First-principles data

Calculations on a slab cut parallel to the (010) plane of BaSi2 (~8 Å thick, outermost Ba replaced by La) with DFT-PBEsol yield a work function of 4.0 eV. With r²SCAN+SOC, we obtain for a neutral missing Sr atom (V_Sr) (14-fold site) in Sr5Ga5Bi in P-6m2 (33-site supercell) a density of states within about 0.4 eV of the Fermi energy of 0.259 states/eV per atom.